DFT results

With HSE06, we obtain for Ga replacing Sn (Ga_{Sn}) in a sheet of HfMoSe8Sn2 (substituted fraction x = 1/6) (remark: doubtful: the cells may differ in a second way, such as a distortion that only some of them made, so their differences needn't come from the stated change) a near-Fermi-level density of states (DOS, window half-width ≈ 0.4 eV) of 0.184 states/eV per atom.
With PBEsol+SOC, we obtain for vanadium replacing Ni in L10 FeNi (P4/mmm) (25% V-doped) (remark: doubtful) a near-Fermi-level density of states (DOS, window half-width ≈ 0.4 eV) of 0.974 states/eV per atom, a net μ_spin per cell of 9.497 Bohr magnetons, a maximum atom-resolved spin moment of 2.321 Bohr magnetons and a max. abs. orbital moment on a single atom of 0.053 Bohr magnetons.